compound & symmetry & case & functional & remark & result \\
\hline
PbZrO3 & Pbam & Be on Pb's site, on the 4g site with 4 O neighbours at a mean 2.50 Å & hybrid DFT (HSE06) & this charge state isn't settled & distance from the Be atom to its nearest neighbour, O (charge +2) 1.53 Å; displacement of the Be atom from the lattice site (charge +2) 1.82 Å; distance from the Be atom to its nearest neighbour, O (charge 0) 1.55 Å; displacement of the Be atom from the lattice site (charge 0) 1.36 Å; distance from the Be atom to its nearest neighbour, O (charge -2) 1.55 Å; displacement of the Be atom from the lattice site (charge -2) 1.54 Å \\
rutile tin(IV) oxide & P4₂/mnm & substitutional beryllium impurity at the tin site (BeSn) & DD-RSH-CAM & this charge state isn't settled & distance from the Be atom to its nearest neighbour, O (charge +2) 1.57 Å; displacement of the Be atom from the lattice site (charge +2) 0.84 Å; distance from the Be atom to its nearest neighbour, O (charge +1) 1.60 Å; displacement of the Be atom from the lattice site (charge +1) 0.82 Å; distance from the Be atom to its nearest neighbour, O (charge -1) 1.59 Å; displacement of the Be atom from the lattice site (charge -1) 0.97 Å \\
rutile TiO2 & P42/mnm & Be on Ti's site & DD-RSH-CAM & - & distance from the Be atom to its nearest neighbour, O (charge +2) 1.60 Å; displacement of the Be atom from the lattice site (charge +2) 0.86 Å; distance from the Be atom to its nearest neighbour, O (charge +1) 1.62 Å; displacement of the Be atom from the lattice site (charge +1) 0.85 Å; distance from the Be atom to its nearest neighbour, O (charge -2) 1.56 Å; displacement of the Be atom from the lattice site (charge -2) 1.11 Å \\